{"formula": "monoclinic magnesium metaborate", "sg": "C2/c", "case": "(1 0 0) facet", "xc": "r2SCAN meta-GGA", "surface energy [J/m2]": 0.51}
{"formula": "tetragonal Li3CaCuTe3", "sg": "I-4m2", "case": "(1 1 6) facet", "xc": "r2SCAN+rVV10", "surface energy [J/m2]": 0.57}
{"formula": "triclinic Mn2Fe5", "sg": "P-1", "case": "(1 0 0) facet", "xc": "r2SCAN meta-GGA", "surface energy [J/m2]": 2.25}
{"formula": "tetragonal Fe4NiPd3", "sg": "I4/mmm", "case": "(1 1 0) facet", "xc": "r2SCAN meta-GGA", "surface energy [J/m2]": 2.04}
{"formula": "trigonal Mg2NbN3", "sg": "P-3m1", "case": "(10-13) facet", "xc": "r2SCAN meta-GGA", "surface energy [J/m2]": 1.14}
{"formula": "Pb2SbF", "sg": "R-3m", "case": "(01-12) surface", "xc": "r2SCAN+rVV10", "surface energy [J/m2]": 0.39}
{"formula": "cubic Mn2Al3", "sg": "P4132", "case": "(2 1 1) facet", "xc": "r2SCAN meta-GGA", "surface energy [J/m2]": 1.56}
{"formula": "triclinic ordered Na0.5Li0.5LuN4O12", "sg": "P1", "case": "(1 1 0) facet", "xc": "r2SCAN meta-GGA", "surface energy [J/m2]": 0.07}
{"formula": "Ti2Nb7MoTe12S4", "sg": "P-6m2", "case": "(10-11) surface", "xc": "r2SCAN meta-GGA", "surface energy [J/m2]": 0.65}
{"formula": "rhombohedral Sr3NiPd8", "sg": "R3m", "case": "(10-11) facet", "xc": "DFT (PBEsol)", "surface energy [J/m2]": 1.26}
{"formula": "cubic Nb3Pd", "sg": "Pm-3n", "case": "(3 2 1) facet", "xc": "r2SCAN meta-GGA", "surface energy [J/m2]": 2.48}
{"formula": "tetragonal Mn2NbSb", "sg": "I4/mmm", "case": "(0 0 1) facet", "xc": "r2SCAN meta-GGA", "surface energy [J/m2]": 1.18}